Simulation summary

Within r²SCAN ΔSCF on r²SCAN+rVV10 geometries, a surface Si atom (bonded to 3 N, and to O of the adsorbate; 0.3 Å below the adsorbate-free surface's top heavy atom) beside the adsorbed product of the step AlMe2(OiPr) → AlMe(OiPr)* + Me* on clean β-Si3N4(0001) surface (surface concentration Γ = 0.67 nm⁻²) (remark: its lab check passed, but had no case like this; the surface is metastable, as it has a lower form; the product may have lower forms) is found to have a core-level Si 2p3/2 binding energy (from the vacuum level of the adsorbate-free surface, calibrated to one measured line) of 106.93 eV, a core-level Si 2p3/2 binding-energy shift (relative to the substrate's own line) of 0.12 eV, an initial-state part of the Si 2p3/2 shift (relative to the substrate's own line) of 0.02 eV and a final-state (screening) part of the Si 2p3/2 shift (relative to the substrate's own line) of 0.10 eV.

A Si atom (bonded to 4 F, and to 2 O of the surface) of intact adsorbed SiF4 on hydroxylated monoclinic ZrO2(-111) surface (4.5 bridging OH/nm²) (surface concentration Γ = 0.75 nm⁻²) was studied in HSE06 ΔSCF on r²SCAN+rVV10 geometries (remark: its lab check passed, but had no case like this; a bond of the surface opens), where its core-level Si 2p3/2 binding energy (from the vacuum level of the adsorbate-free surface, calibrated to one measured line) equals 108.01 eV.

A Si atom (in C3H9Si; bonded to 3 C, and to O of the surface) of reacted SiMe3F (split into C3H9Si (on O) and F (on Hf)) on bare monoclinic HfO2(-111) (coverage 0.76 per nm²) was studied in r²SCAN ΔSCF on r²SCAN+rVV10 geometries (remark: its lab check passed, but had no case like this; other products may be lower), where its core-level Si 2p3/2 binding energy (from the vacuum level of the adsorbate-free surface, calibrated to one measured line) equals 106.09 eV.

A surface Si atom (bonded to 4 Ni and Si, and to N of the adsorbate; 0.2 Å above the adsorbate-free surface's top heavy atom) beside reacted SiMe3(NHSiMe3) (split into C3H9Si (on Si) and C3H10NSi (on Si)) on pristine (010) facet of Pnma NiSi (smallest lattice constant b) (surface concentration Γ = 0.44 nm⁻²) was studied in RPBE ΔSCF on r²SCAN+rVV10 geometries (remark: its lab check passed, but had no case like this; the thin slab distorts; the surface is metastable, as it has a lower form; other products may be lower), where its core-level Si 2p3/2 binding energy (from the Fermi level, calibrated to one measured line) equals 99.65 eV and its core-level Si 2p3/2 binding-energy shift (relative to the substrate's own line) equals -0.03 eV.